{"formula": "Cu9SbAs2S12", "sg": "I-42m", "case": "holes", "xc": "HSE06 with spin–orbit coupling", "S at carrier concentration 1e+18 cm⁻³ and T = 300 K [μV/K]": 580, "S at carrier concentration 1e+19 cm⁻³ and T = 300 K [μV/K]": 383, "S at carrier concentration 1e+20 cm⁻³ and T = 300 K [μV/K]": 192, "S at carrier concentration 1e+21 cm⁻³ and T = 300 K [μV/K]": 39}
{"formula": "monoclinic AgCdAlTe3", "sg": "No. 8", "case": "electrons as charge carriers", "xc": "r2SCAN with spin–orbit coupling", "remark": "The undoped crystal's own electrons and holes change the coefficient by 10 μV/K or more up to 10¹⁸ per cm³ at 900 K, and the second set's often at heavier doping and lower temperature too. Those values hang on the gap, and on giving electrons and holes the same relaxation time. r2SCAN usually makes a gap too narrow. HSE06 gives these bands a gap of 1.22 eV", "S at carrier concentration 1e+18 cm⁻³ and T = 300 K [μV/K]": -240, "S at carrier concentration 1e+19 cm⁻³ and T = 300 K [μV/K]": -90, "S at carrier concentration 1e+20 cm⁻³ and T = 300 K [μV/K]": -73}
{"formula": "WSeS", "sg": "P-3m1", "case": "electrons", "xc": "HSE06 with spin–orbit coupling", "S at carrier concentration 1e+18 cm⁻³ and T = 300 K [μV/K]": -565, "S at carrier concentration 1e+19 cm⁻³ and T = 300 K [μV/K]": -368, "S at carrier concentration 1e+20 cm⁻³ and T = 300 K [μV/K]": -182, "S at carrier concentration 1e+21 cm⁻³ and T = 300 K [μV/K]": -62}
{"formula": "tetragonal TbRhSi3", "sg": "No. 107", "case": "electrons as charge carriers", "xc": "hybrid DFT (HSE06)", "S at carrier concentration 1e+18 cm⁻³ and T = 300 K [μV/K]": 2, "S at carrier concentration 1e+19 cm⁻³ and T = 300 K [μV/K]": 2, "S at carrier concentration 1e+20 cm⁻³ and T = 300 K [μV/K]": 2, "S at carrier concentration 1e+21 cm⁻³ and T = 300 K [μV/K]": 3}
{"formula": "MgHgS2", "sg": "Cm", "case": "electrons", "xc": "HSE06 with spin–orbit coupling", "S at carrier concentration 1e+18 cm⁻³ and T = 300 K [μV/K]": -295, "S at carrier concentration 1e+19 cm⁻³ and T = 300 K [μV/K]": -122, "S at carrier concentration 1e+20 cm⁻³ and T = 300 K [μV/K]": -33}
{"formula": "cubic magnesium silicide (Mg2Si)", "sg": "No. 225", "case": "electrons as charge carriers", "xc": "HSE06 with spin–orbit coupling", "S at carrier concentration 1e+18 cm⁻³ and T = 300 K [μV/K]": -427, "S at carrier concentration 1e+19 cm⁻³ and T = 300 K [μV/K]": -236, "S at carrier concentration 1e+20 cm⁻³ and T = 300 K [μV/K]": -93, "S at carrier concentration 1e+21 cm⁻³ and T = 300 K [μV/K]": -41}
{"formula": "rhombohedral La2MgSnO6", "sg": "No. 148", "case": "electrons as charge carriers", "xc": "r2SCAN with spin–orbit coupling", "S at carrier concentration 1e+18 cm⁻³ and T = 300 K [μV/K]": -592, "S at carrier concentration 1e+19 cm⁻³ and T = 300 K [μV/K]": -397, "S at carrier concentration 1e+20 cm⁻³ and T = 300 K [μV/K]": -222, "S at carrier concentration 1e+21 cm⁻³ and T = 300 K [μV/K]": -102}
{"formula": "double perovskite Sr2YSbO6", "case": "hole carriers", "xc": "r2SCAN with spin–orbit coupling", "remark": "The holes are so heavy that they may hop rather than move in bands, which the calculation assumes", "S at carrier concentration 1e+18 cm⁻³ and T = 300 K [μV/K]": 804, "S at carrier concentration 1e+19 cm⁻³ and T = 300 K [μV/K]": 606, "S at carrier concentration 1e+20 cm⁻³ and T = 300 K [μV/K]": 408, "S at carrier concentration 1e+21 cm⁻³ and T = 300 K [μV/K]": 213}
{"formula": "monoclinic SrMgGe2O6", "sg": "No. 15", "case": "hole carriers", "xc": "r2SCAN with spin–orbit coupling", "remark": "The holes are so heavy that they may hop rather than move in bands, which the calculation assumes", "S at carrier concentration 1e+18 cm⁻³ and T = 300 K [μV/K]": 777, "S at carrier concentration 1e+19 cm⁻³ and T = 300 K [μV/K]": 579, "S at carrier concentration 1e+20 cm⁻³ and T = 300 K [μV/K]": 380, "S at carrier concentration 1e+21 cm⁻³ and T = 300 K [μV/K]": 179}
{"formula": "monoclinic Nb2P4O15", "sg": "No. 4", "case": "electrons as charge carriers", "xc": "HSE06 with spin–orbit coupling", "remark": "The electrons are so heavy that they may hop rather than move in bands, which the calculation assumes", "S at carrier concentration 1e+18 cm⁻³ and T = 300 K [μV/K]": -659, "S at carrier concentration 1e+19 cm⁻³ and T = 300 K [μV/K]": -461, "S at carrier concentration 1e+20 cm⁻³ and T = 300 K [μV/K]": -263, "S at carrier concentration 1e+21 cm⁻³ and T = 300 K [μV/K]": -63}
{"formula": "tetragonal Hf2Ni2GaBi", "sg": "No. 122", "case": "electrons as charge carriers", "xc": "r2SCAN with spin–orbit coupling", "remark": "The undoped crystal's own electrons and holes change the coefficient by 10 μV/K or more up to 10¹⁹ per cm³ at 600 K and up to 10²⁰ at 900 K, and the second set's often at heavier doping and lower temperature too. Those values hang on the gap, and on giving electrons and holes the same relaxation time. HSE06 gives these bands a gap of 0.42 eV", "S at carrier concentration 1e+18 cm⁻³ and T = 300 K [μV/K]": -501, "S at carrier concentration 1e+19 cm⁻³ and T = 300 K [μV/K]": -310, "S at carrier concentration 1e+20 cm⁻³ and T = 300 K [μV/K]": -158, "S at carrier concentration 1e+21 cm⁻³ and T = 300 K [μV/K]": -46}
{"formula": "tetragonal CuBO2", "sg": "No. 122", "case": "electrons as charge carriers", "xc": "r2SCAN with spin–orbit coupling", "remark": "The undoped crystal's own electrons and holes change the coefficient by 10 μV/K or more up to 10¹⁸ per cm³ at 900 K, and the second set's often at heavier doping and lower temperature too. Those values hang on the gap, and on giving electrons and holes the same relaxation time. r2SCAN usually makes a gap too narrow. HSE06 gives these bands a gap of 2.85 eV", "S at carrier concentration 1e+18 cm⁻³ and T = 300 K [μV/K]": -413, "S at carrier concentration 1e+19 cm⁻³ and T = 300 K [μV/K]": -222, "S at carrier concentration 1e+20 cm⁻³ and T = 300 K [μV/K]": -73}
{"formula": "rhombohedral RhNb3(PO4)6", "sg": "No. 146", "case": "electrons as charge carriers", "xc": "HSE06 with spin–orbit coupling", "remark": "The electrons are so heavy that they may hop rather than move in bands, which the calculation assumes", "S at carrier concentration 1e+18 cm⁻³ and T = 300 K [μV/K]": -723, "S at carrier concentration 1e+19 cm⁻³ and T = 300 K [μV/K]": -525, "S at carrier concentration 1e+20 cm⁻³ and T = 300 K [μV/K]": -326, "S at carrier concentration 1e+21 cm⁻³ and T = 300 K [μV/K]": -127}
{"formula": "rhombohedral K2BaMo2O8", "sg": "No. 166", "case": "electrons as charge carriers", "xc": "HSE06 with spin–orbit coupling", "S at carrier concentration 1e+18 cm⁻³ and T = 300 K [μV/K]": -706, "S at carrier concentration 1e+19 cm⁻³ and T = 300 K [μV/K]": -508, "S at carrier concentration 1e+20 cm⁻³ and T = 300 K [μV/K]": -312, "S at carrier concentration 1e+21 cm⁻³ and T = 300 K [μV/K]": -127}
{"formula": "BaPbO3", "sg": "Imma", "case": "electrons", "xc": "HSE06 with spin–orbit coupling", "S at carrier concentration 1e+18 cm⁻³ and T = 300 K [μV/K]": -351, "S at carrier concentration 1e+19 cm⁻³ and T = 300 K [μV/K]": -166, "S at carrier concentration 1e+20 cm⁻³ and T = 300 K [μV/K]": -46}
{"formula": "SrGaAlTe4", "sg": "P4/nbm", "case": "holes", "xc": "HSE06 with spin–orbit coupling", "S at carrier concentration 1e+18 cm⁻³ and T = 300 K [μV/K]": 464, "S at carrier concentration 1e+19 cm⁻³ and T = 300 K [μV/K]": 274, "S at carrier concentration 1e+20 cm⁻³ and T = 300 K [μV/K]": 119, "S at carrier concentration 1e+21 cm⁻³ and T = 300 K [μV/K]": 43}